Q: What does PET-MAD-S 1.6 (machine-learned potential) give for Ti3MoSi3Ge (space group Pmm2) (remark: without LO-TO splitting)?
A: The top optical phonon is 410 cm⁻¹.

Task: estimate the DFT (PBEsol) result for SnTi3S8 (space group P-4) (on the lattice of SnTi3Se8).
Answer: mean electron mass 2.78 electron masses